Computed values

We ran rev-vdW-DF2 on the reaction CH3C* → CH3* + C* on Sc/Si-terminated ScSi(010) (axes c < a < b) (remark: not checked against measurements; the program warned about an electronic state) and found that its reaction energy (each species adsorbed separately) is 0.41 eV.
When the MoSi2(10-11) surface reaction SiHCl2* → SiCl2* + H* (hexagonal crystal structure, Si-terminated slab) is calculated with rev-vdW-DF2 (remark: not checked against measurements), the reaction energy (each species adsorbed separately) is -0.74 eV.
We ran rev-vdW-DF2 on the reaction Ru(acac)3* → Ru(CH3C(O)CHC(CH2)O)(acac)2* + H* on Ru(10-15) (acac: acetylacetonate) (remark: this method puts whole depositions too far uphill) and found that its reaction energy (each species adsorbed separately) is -0.81 eV.
We ran r²SCAN+rVV10//rev-vdW-DF2 on splitting of Al(CH3)BrCl* into AlBrCl* and CH3* on Al-terminated γ-TiAl(110) (remark: this method puts whole depositions too far uphill; the slab's lower magnetic state isn't used) and found that its reaction energy (each species adsorbed separately) is 0.34 eV.
When the reaction Si-O + HF → Si-F + H-O of one molecule with one Si-O bond in porous OSG (SiCOH) with CH3/Si = 2/3 (Si27C18O45H54 cell) (one bond chosen for a low TS, 1.64 Å long, coordination 3 O + 1 C at the attacked Si and 2 Si at the leaving O, angle at that O 128°) is calculated with r²SCAN on r²SCAN+rVV10 geometries (remark: the same calculation in r2SCAN+rVV10 missed its lab check on reaction energies; the glass is a bond-switching model), the reaction energy (from the free gas and the empty glass, negative if favourable) is -0.65 eV.
When the reaction O-H* + HfCp(OMe)3 → O-Hf(OMe)3* + CpH (HfCp(OMe)3 = (cyclopentadienyl)trimethoxohafnium) at a full inhibitor layer of bis(dimethylamino)dimethylsilane (bound by SiMe2(NMe2)2 + H* → SiC4H12N* + C2H7N; 1.7 per nm²), less one molecule per cell, on a-HfO2 with a surface OH coverage of 6.7 per nm² (surface cell area 1.19 nm²) is calculated with rev-vdW-DF2//r²SCAN+rVV10 (remark: not checked against measurements; one patch of a glass that a learned potential made), the reaction energy (from the separated reactants to the adsorbed products) is -1.03 eV and the reaction energy (from the separated reactants to the separated products) is -0.49 eV.
We ran rev-vdW-DF2 on r²SCAN+rVV10 geometries on the reaction Si-CH3 + H2O → Si-OH + CH4 of one molecule with one Si-CH3 bond in amorphous hydrogenated silicon carbonitride (a-SiCN:H) containing 39 at.% hydrogen (Si36N22C28H54 model) (a single 1.85 Å bond, picked for its low product energy, between the attacked Si (bound to 2 N, 2 C) and the leaving C (bound to 3 H, 1 Si, angles to the bond 108°, 110°, 114°)) (remark: the same calculation in r2SCAN+rVV10 missed its lab check on reaction energies; the glass is a bond-switching model) and found that its reaction energy (from the free gas and the empty glass, with the by-product removed to the gas, negative if favourable) is -1.67 eV.
We ran r²SCAN+rVV10 on the etch step *AuCl + *Cl → AuCl2(g) (the Au is an adatom, and takes Cl from the terrace) on Cl-covered Au(111) (3.4 Cl atoms per nm² on the terrace) (1.16 nm² supercell) (remark: not checked against measurements) and found that its reaction energy (to the adsorbed products, before desorption) is -0.54 eV and its reaction energy (to the adsorbed product in its lowest form found) is -0.65 eV.
When the H2* + F* -> HF* + H* step on the Mo(110) slab is calculated with RPBE//rev-vdW-DF2 (remark: not checked against measurements), the reaction energy (each species adsorbed separately) is 0.51 eV.
When Hf(NH2)I4* → Hf(HI)(NH)I3* on Hf/N-terminated HfN(100) is calculated with rev-vdW-DF2 (remark: this method puts whole depositions too far uphill; the program warned about an electronic state), the reaction energy (each species adsorbed separately) is 1.41 eV.
When CH3OH(a) → CH3(a) + OH(a) at the Si-terminated CoSi2(111) surface is calculated with rev-vdW-DF2 (remark: not checked against measurements), the reaction energy (each species adsorbed separately) is -1.20 eV.
When the reaction Ru(chd)(CO)3 → C9H7O3Ru* + H* (by C-H scission; Ru(chd)(CO)3 = tricarbonyl(1,3-cyclohexadiene)ruthenium) on Cu2O(100) with 5.6 bridging OH per 100 Å² (model for the native oxide on copper) (surface cell area 1.43 nm²) is calculated with optB88-vdW//r²SCAN+rVV10 (remark: not checked against measurements), the reaction energy (from the separated reactants to the adsorbed products, with the surface annealed) is -0.23 eV.